{"formula": "CH3Cl", "xc": "VASP (PBE-MBD)", "U_latt [kJ/mol]": 30.8, "mole volume [cm³/mol]": 37.1, "volumetric mass density [g/cm^3]": 1.36}
{"formula": "system CFBr₂(CH₃)", "xc": "VASP (vdW-DF2)", "U_latt [kJ/mol]": 60.1, "mole volume [cm³/mol]": 80.2}
{"formula": "system CF₂(CN)₂", "xc": "VASP (vdW-DF2)", "U_latt [kJ/mol]": 51.8, "volumetric mass density [g/cm^3]": 1.65}
{"formula": "system CI₂(CN)₂", "xc": "Our DFT code (rVV10)", "U_latt [kJ/mol]": 112, "mole volume [cm³/mol]": 95.6}
{"formula": "system CFBr₃", "xc": "r²SCAN-D4", "U_latt [kJ/mol]": 47.8, "mole volume [cm³/mol]": 79.8, "volumetric mass density [g/cm^3]": 3.39}
{"formula": "CHFBr2", "xc": "VASP (PBE-MBD)", "U_latt [kJ/mol]": 35.7}
{"formula": "system CHFClI", "xc": "Our DFT code (rVV10)", "U_latt [kJ/mol]": 64.1, "mole volume [cm³/mol]": 61.0, "volumetric mass density [g/cm^3]": 3.18}
{"formula": "GeH2Cl2", "xc": "Quantum ESPRESSO (B86bPBE-XDM)", "U_latt [kJ/mol]": 55.6, "mole volume [cm³/mol]": 56.9}
{"formula": "system SiHFBr₂", "xc": "VASP (vdW-DF2)", "U_latt [kJ/mol]": 54.1, "mole volume [cm³/mol]": 75.6, "volumetric mass density [g/cm^3]": 2.75}
{"formula": "SiHFI2", "xc": "VASP (PBE-MBD)", "U_latt [kJ/mol]": 45.6, "mole volume [cm³/mol]": 88.0, "volumetric mass density [g/cm^3]": 3.43}
{"formula": "system CFI₂(CH₃)", "xc": "VASP (PBE-MBD)", "U_latt [kJ/mol]": 51.4}
{"formula": "system GeHFClI", "xc": "Quantum ESPRESSO (B86bPBE-XDM)", "U_latt [kJ/mol]": 60.9}
{"formula": "system GeF₂ClBr", "xc": "VASP (PBE-TS)", "U_latt [kJ/mol]": 44.9, "mole volume [cm³/mol]": 78.3, "volumetric mass density [g/cm^3]": 2.88}
{"formula": "system SiH₃F", "xc": "Quantum ESPRESSO (B86bPBE-XDM)", "U_latt [kJ/mol]": 29.5, "mole volume [cm³/mol]": 38.5, "volumetric mass density [g/cm^3]": 1.30}